a free-standing (110) film of 6 cation layers cut from tetragonal (P42/nmc) HfO2, indexed on a 3.6 × 3.6 × 5.2 Å cell, with 1 × (O replaced by NH) on each face per 26 Å² cell by HSE06 on r²SCAN+rVV10 geometries (remark: not checked against measurements; the film left that phase as it relaxed, and what it became depends on the search) → surface excess energy per unit area, averaged over the top and bottom surfaces and referenced to the crystal and free NH<sub>3</sub> and H<sub>2</sub>O at 0 K 1.665 J m-2